Calculated properties

## InZnF5 (C2/c, #15)
r²SCAN results
mean Bader basin volume (Zn): 8.7 Å³
mean Bader basin volume (In): 11.0 Å³
mean Bader basin volume (F): 14.8 Å³

## A15 Fe
r²SCAN results
shear modulus: 71.9 GPa
Young's modulus: 189 GPa
Poisson ratio: 0.31
density: 7.72 g/cm³
hydrostatic bulk modulus: 167 GPa
universal anisotropy index: 1.6
lab value: Fe (Im-3m): bulk modulus 170 GPa (293 K); Fe (phase not stated): Poisson's ratio 0.284 (120 K); Fe (α (bcc), Im-3m): density 7.86 g/cm³; Fe (α, Im-3m): shear modulus 82 GPa (293 K), Young's modulus 210 GPa (293 K)

## LuTaO4 (P21/c)
r²SCAN results
remark: elastically unstable
elastic constant (C46): 2.2 GPa

## AlAg2BSe4 (I-4, #82)
r2SCAN shifted to the HSE06 gap results
refractive index at long wavelengths: 2.58
electronic permittivity: 6.68
refractive index at 589 nm: 2.78
birefringence at long wavelengths: 0.073
birefringence at 589 nm: 0.069
onset of direct absorption at 1 per μm: 2.62 eV

## Sn2Ca3Li4N6 (C2/m, #12)
r²SCAN results
electron density of states mass: 0.29 m_e
effective density of conduction states at 300 K: 4e+18 per cm³
distance to the next conduction band: 2.03 eV
hole mass: 1.0 m_e
hole density of states mass: 1.9 m_e
effective density of valence states at 300 K: 6.3e+19 per cm³

## Ca3SbP (Pmma, #51)
r2SCAN+rVV10 results
states at Fermi level with spin-orbit coupling: 0.02 per eV per atom

## Co16Sc6Si7 (Fm-3m, #225)
r²SCAN results
energy of formation: -0.5 eV/atom

## Tl2K3S4 (C2/c, #15)
r2SCAN+rVV10 results
plasma frequency: 1.23 eV
rms Fermi velocity: 1.83 ×10⁵ m/s
resistivity times mean free path: 66.2 ×10⁻¹⁶ Ω m²
lowest plasma frequency: 0.52 eV
highest plasma frequency: 1.96 eV
resistivity times mean free path along best axis: 27.1 ×10⁻¹⁶ Ω m²